Calculated properties

hexagonal Al₉Cr₃Si (space group P6₃/mmc)
functional: DFT (PBE)
net magnetization: 0.00 μB per atom